rhodium aluminide in No. 221, isolated [110] wire in vacuum, 0.98 nm in diameter,, 24 atoms per unit cell, composition Al$_{12}$Rh$_{12}$, T = 300 K, transport along the wire axis by RPBE on rescaled r²SCAN geometries (remark: not checked against measurements) -> ballistic conductance (Fermi level shifted by -0.2 eV) 5.31 G₀, ballistic conductance (Fermi level shifted by -0.1 eV) 6.53 G₀, ballistic conductance (Fermi level shifted by +0.1 eV) 5.30 G₀, ballistic conductance (Fermi level shifted by +0.2 eV) 7.46 G₀
ruthenium metal in No. 194, isolated [2-1-10] wire in vacuum, 1.21 nm in diameter,, 23 atoms per unit cell, T = 300 K, transport along the wire axis by PBEsol on rescaled r²SCAN geometries (remark: not checked against measurements; functionals differ widely on its moments; its moments gain little, and may vanish with more k-points) -> ballistic conductance 21.4 G₀, ballistic conductance per cross-sectional area 1.46 ×10¹⁵ S/m², ratio to the bulk's ballistic conductance per area 0.994, ratio to the bulk's conductivity (at the same constant relaxation time) 0.605
molybdenum phosphide in No. 187, isolated [2-1-10] wire in vacuum, 0.48 nm in diameter,, 4 atoms per unit cell, composition Mo$_{2}$P$_{2}$, T = 300 K, transport along the wire axis by PBEsol + non-self-consistent spin-orbit coupling on rescaled r²SCAN geometries (remark: not checked against measurements) -> ballistic conductance 2.15 G₀, ballistic conductance per cross-sectional area 0.946 ×10¹⁵ S/m², ratio to the bulk's ballistic conductance per area 1.51, ratio to the bulk's conductivity (at the same constant relaxation time) 0.617
NiSi in Pnma, free-standing 0.42 nm diameter [100] nanowire, 6 atoms per repeat, as Ni3Si3, 300 K, current along the wire by RPBE on rescaled r²SCAN geometries (remark: not checked against measurements; partly reconstructed from the ideal cut) -> ballistic conductance (Fermi level shifted by -0.2 eV) 1.35 G₀, ballistic conductance (Fermi level shifted by -0.1 eV) 0.431 G₀, ballistic conductance (Fermi level shifted by +0.1 eV) 0.792 G₀, ballistic conductance (Fermi level shifted by +0.2 eV) 1.85 G₀
scandium trialuminide in No. 221, isolated [110] wire in vacuum, 1.16 nm in diameter,, 36 atoms per unit cell, composition Al$_{27}$Sc$_{9}$, T = 300 K, transport along the wire axis by RPBE on rescaled r²SCAN geometries (remark: not checked against measurements) -> ballistic conductance (Fermi level shifted by -0.2 eV) 6.37 G₀, ballistic conductance (Fermi level shifted by -0.1 eV) 5.41 G₀, ballistic conductance (Fermi level shifted by +0.1 eV) 4.35 G₀, ballistic conductance (Fermi level shifted by +0.2 eV) 3.52 G₀
tantalum mononitride in No. 187, isolated [10-10] wire in vacuum, 1.23 nm in diameter,, 56 atoms per unit cell, composition Ta$_{28}$N$_{28}$, T = 300 K, transport along the wire axis by RPBE on rescaled r²SCAN geometries (remark: not checked against measurements; very sensitive to the Fermi level; the k-mesh may miscount a channel) -> ballistic conductance (Fermi level shifted by -0.2 eV) 2.94 G₀, ballistic conductance (Fermi level shifted by -0.1 eV) 2.46 G₀, ballistic conductance (Fermi level shifted by +0.1 eV) 2.63 G₀, ballistic conductance (Fermi level shifted by +0.2 eV) 2.99 G₀
MoSi2 in I4/mmm, free-standing 0.44 nm diameter [001] nanowire, 9 atoms per repeat, as Mo3Si6, 300 K, current along the wire by DFT (r2SCAN) (remark: not checked against measurements; partly reconstructed from the ideal cut; magnetic here, unlike the bulk, perhaps spuriously; another spin state competes) -> ballistic conductance 1.50 G₀, ballistic conductance per cross-sectional area 0.757 ×10¹⁵ S/m², ratio to the bulk's ballistic conductance per area 6.31, ratio to the bulk's conductivity (at the same constant relaxation time) 7.27, share of the ballistic conductance in the majority spin channel 33 %
vanadium disilicide in No. 180, isolated [0001] wire in vacuum, 0.48 nm in diameter,, 9 atoms per unit cell, composition V$_{3}$Si$_{6}$, T = 300 K, transport along the wire axis by RPBE on rescaled r²SCAN geometries (remark: not checked against measurements; partly reconstructed from the ideal cut; functionals differ widely on its moments) -> ballistic conductance 1.00 G₀, ballistic conductance per cross-sectional area 0.427 ×10¹⁵ S/m², ratio to the bulk's ballistic conductance per area 1.03, ratio to the bulk's conductivity (at the same constant relaxation time) 0.778, share of the ballistic conductance in the majority spin channel 50 %
osmium in No. 194, isolated [2-1-10] wire in vacuum, 2.12 nm in diameter,, 69 atoms per unit cell, T = 300 K, transport along the wire axis by RPBE on rescaled r²SCAN geometries (remark: not checked against measurements; the k-mesh may miscount a channel) -> ballistic conductance (Fermi level shifted by -0.2 eV) 53.8 G₀, ballistic conductance (Fermi level shifted by -0.1 eV) 54.7 G₀, ballistic conductance (Fermi level shifted by +0.1 eV) 55.5 G₀, ballistic conductance (Fermi level shifted by +0.2 eV) 56.2 G₀
niobium metal in No. 229, isolated [111] wire in vacuum, 0.75 nm in diameter,, 7 atoms per unit cell, T = 300 K, transport along the wire axis by PBEsol on rescaled r²SCAN geometries (remark: not checked against measurements) -> ballistic conductance (Fermi level shifted by -0.2 eV) 8.43 G₀, ballistic conductance (Fermi level shifted by -0.1 eV) 8.90 G₀, ballistic conductance (Fermi level shifted by +0.1 eV) 9.08 G₀, ballistic conductance (Fermi level shifted by +0.2 eV) 9.65 G₀
cobalt aluminide in No. 221, isolated [100] wire in vacuum, 0.45 nm in diameter,, 4 atoms per unit cell, composition Al$_{2}$Co$_{2}$, T = 300 K, transport along the wire axis by RPBE on rescaled PBEsol geometries (remark: not checked against measurements) -> ballistic conductance 2.45 G₀, ballistic conductance per cross-sectional area 1.15 ×10¹⁵ S/m², ratio to the bulk's ballistic conductance per area 2.46, ratio to the bulk's conductivity (at the same constant relaxation time) 2.80, share of the ballistic conductance in the majority spin channel 41 %
nickel monoaluminide in No. 221, isolated [100] wire in vacuum, 0.56 nm in diameter,, 6 atoms per unit cell, composition Al$_{3}$Ni$_{3}$, T = 300 K, transport along the wire axis by PBEsol on rescaled r²SCAN geometries (remark: not checked against measurements; functionals differ widely on its moments; its moments gain little, and may vanish with more k-points) -> ballistic conductance 4.94 G₀, ballistic conductance per cross-sectional area 1.56 ×10¹⁵ S/m², ratio to the bulk's ballistic conductance per area 1.57, ratio to the bulk's conductivity (at the same constant relaxation time) 0.936
titanium disilicide in No. 70, isolated [001] wire in vacuum, 0.79 nm in diameter,, axes chosen so that a < b < c, 30-atom Ti$_{10}$Si$_{20}$ repeat unit, axial transport at 300 K by DFT (r2SCAN) (remark: not checked against measurements; partly reconstructed from the ideal cut; gapped, so only thermal carriers conduct and the value is very unsure) -> ballistic conductance 0.147 G₀, ballistic conductance per cross-sectional area 0.0232 ×10¹⁵ S/m², ratio to the bulk's ballistic conductance per area 0.0433, ratio to the bulk's conductivity (at the same constant relaxation time) 0.0071
aluminum in No. 225, isolated [110] wire in vacuum, 0.66 nm in diameter,, 6 atoms per unit cell, T = 300 K, transport along the wire axis by RPBE on rescaled r²SCAN geometries (remark: not checked against measurements) -> ballistic conductance 9.66 G₀, ballistic conductance per cross-sectional area 2.14 ×10¹⁵ S/m², ratio to the bulk's ballistic conductance per area 1.48, ratio to the bulk's conductivity (at the same constant relaxation time) 1.16
elemental silver in No. 225, isolated [110] wire in vacuum, 1.03 nm in diameter,, 14 atoms per unit cell, T = 300 K, transport along the wire axis by DFT (r2SCAN) (remark: not checked against measurements) -> ballistic conductance 9.99 G₀, ballistic conductance per cross-sectional area 0.928 ×10¹⁵ S/m², ratio to the bulk's ballistic conductance per area 1.02, ratio to the bulk's conductivity (at the same constant relaxation time) 0.998
cobalt disilicide in No. 225, isolated [100] wire in vacuum, 0.85 nm in diameter,, 24 atoms per unit cell, composition Co$_{8}$Si$_{16}$, T = 300 K, transport along the wire axis by DFT (r2SCAN) (remark: not checked against measurements; magnetic here, unlike the bulk, perhaps spuriously; functionals differ widely on its moments; very sensitive to the Fermi level; a lower magnetic state may have been missed) -> ballistic conductance (Fermi level shifted by -0.2 eV) 2.46 G₀, ballistic conductance (Fermi level shifted by -0.1 eV) 2.13 G₀, ballistic conductance (Fermi level shifted by +0.1 eV) 2.52 G₀, ballistic conductance (Fermi level shifted by +0.2 eV) 3.22 G₀